DFT results

crystal & space group & case & expt. & functional & remark & result \\
\hline
W₂SbAs₃O₁₂ & Pm, #6 & - & - & strained cells' levels (r²SCAN, without spin-orbit coupling) & - & conduction-band deformation potential 4.3 eV \\
RuPrSi & Pnma, #62 & - & - & DFT-r2SCAN & - & formation energy per atom -0.71 eV/atom \\
Ga₂Ag₂TeS₃ & C2, #5 & - & - & AMSET without the carriers' screening of phonons (r²SCAN's bands fitted to HSE06's, with spin-orbit coupling) & - & ratio of POP to total scattering rate for electrons in the pristine crystal at T = 600 K 91 %; n-type power factor anisotropy at 600 K (AMSET, best-axis peak over worst-axis value at the same doping) 1.1; n-type PF_max at 600 K (AMSET, best axis) 5.0 μW/(cm K²); electrical conductivity at an electron concentration of 10¹⁹ cm⁻³ and 600 K (AMSET) 144 S/cm; electron mobility at n = 10¹⁹ cm⁻³ and 600 K (AMSET) 90 cm²/Vs \\
AlZnGd & P6₃/mmc, #194 & - & - & r²SCAN, with independent particles & - & imaginary refractive index k of the film at 365 nm 2.27; film n at 365 nm 2.59 \\
BeZnTe₂ & I-42d, #122 & temperature: 900, bands: hse06, carriers: electrons, doping: 19 & - & AMSET without the carriers' screening of phonons (r²SCAN's bands fitted to HSE06's, with spin-orbit coupling) & - & S (AMSET, n_e = 10¹⁹ cm⁻³, T = 900 K) -467 μV/K; (S²σ)_max (n-type, T = 900 K, AMSET) 51.4 μW/(cm K²); n-type PF_max at 900 K (AMSET, best axis) 56.2 μW/(cm K²); n-type power factor anisotropy at 900 K (AMSET, best-axis peak over worst-axis value at the same doping) 1.3; peak dimensionless figure of merit for electron carriers at 900 K with an assumed phonon thermal conductivity κ_ph 1.37 \\
kesterite-type copper magnesium tin sulfide & - & - & - & r²SCAN+rVV10 & - & net spin moment 0.00 μ_B/atom \\
SnPtHf & F-43m, #216 & temperature: 300, grain: 20 & thermal conductivity = 14.9 W/(m K) (half-Heusler, 298 K) & Boltzmann equation in r²SCAN+rVV10 & - & direction-averaged lattice contribution to the thermal conductivity at 300 K from Boltzmann transport theory at the r2SCAN level 18.42 W/m·K; worst-direction phonon thermal conductivity k_ph at 300 K (Boltzmann transport, r2SCAN) 18.42 W/m·K; κ_ph anisotropy ratio (max/min, 300 K, r2SCAN-BTE) 1.00; mean phonon Γ/ω at 300 K (r2SCAN BTE) 0.30 %; off-diagonal share of the lattice thermal conductivity at 300 K from r2SCAN Boltzmann transport 0.00 %; orientationally averaged lattice contribution to the thermal conductivity for a crystallite size of 20 nm at 300 K (vdW-corrected r2SCAN) 5.256 W/m·K \\
Pt₂UCaGe₂ & Pmn2₁, #31 & wavelength: 633, thickness: 10 & - & DFT-r2SCAN & - & minimum plasma frequency over polarization directions 1.28 eV; principal plasma energy ratio ħω_p,mid/ħω_p,max 0.83; plasmonic figure of merit −ε′/ε″ at 633 nm 0.00; width of the spectral range with hyperbolic behavior 0.00 eV \\
Sc₅SbTe₅ & C2/m, #12 & - & - & r²SCAN+rVV10, for the best-conducting or the mean polarisation & above a zero of ε1 at 0.98 eV that is too damped to count & lowest plasmon energy (best-conducting or mean polarization) 16.48 eV \\
AlFeMn & P4/nmm, #129 & - & - & DFT-r2SCAN & - & bulk modulus B 108 GPa \\
Zn₂HgMgS₄ & I-4, #82 & - & - & DD-r²SCANH with spin-orbit coupling & - & smallest vertical gap relative to the band gap E_g, both from DD-r2SCANH 0.00 eV \\
CBTSe (BaCu₂SnSe₄) & Ama2, #40 & - & - & DFT-r2SCAN & - & formation energy per atom -0.88 eV/atom \\